Calculated properties

formula & system & method & remark & bond length Al-Cl [Å] & shortest bond length Al-N (to the surface) [Å] & longest bond length Al-N (to the surface) [Å] & height above the adsorbate-free surface's top heavy atom [Å] \\
\hline
(101) facet of SiO$_2$ in the α-cristobalite phase capped with 4.9 NH$_2$ per nm² & Al atom (in AlCl2; bonded to 2 Cl, and to 2 N of the surface) of the adsorbed product of the step N-H* + AlCl3 → N-AlCl2* + HCl, surface coverage 0.61 nm⁻² & r²SCAN+rVV10 & one of several forms of this termination; the surface is metastable, as it has a lower form; the product may have lower forms & 2.14 & 1.81 & 1.99 & 0.8 \\